First-principles data

Mixed 1/2⟨111⟩ dislocation (character angle 71°) with an He interstitial in molybdenum (Im-3m, no. 229) (b = 1/2⟨111⟩, ξ ∥ ⟨111⟩, (110) glide plane, defect repeated periodically every 8.1 Å along the line) was studied in PBEsol, where its dNN(He) in the bulk equals 1.9 Å and its net charge on the helium atom from Löwdin population analysis, in the bulk equals 0.23 e.

Within PBEsol, interstitial helium atom at the 1/2⟨110⟩ edge dislocation in copper (Fm-3m, no. 225) (b = 1/2⟨110⟩, ξ ∥ ⟨112⟩, (111) glide plane, defect repeated periodically every 8.7 Å along the line) is found to have a distance between He and its closest neighboring atom at the core of 1.82 Å, a Löwdin charge on He at the dislocation core of 0.06 e, a distance of the lowest-energy site from the dislocation core centre of 3.6 Å and a Voronoi excess volume of its most favourable core site before segregation of 3.8 %.

Within r2SCAN, interstitial He at the antiphase boundary on (110) in SiC (F-43m) (after sliding sideways from the ideal structure, charge 0) is found to have a dNN(He), lowest-energy fault site of 1.93 Å, a He nearest-neighbour distance far from the fault plane of 1.944 Å and a relaxation volume at a bulk-like site far from the fault plane of 3.9 Å³.

Within r2SCAN, interstitial He at the I2 stacking fault on (0001) in Zr (P63/mmc) is found to have a dNN(He), lowest-energy fault site of 2.188 Å, a He nearest-neighbour distance far from the fault plane of 2.031 Å and a relaxation volume at a bulk-like site far from the fault plane of 7.5 Å³.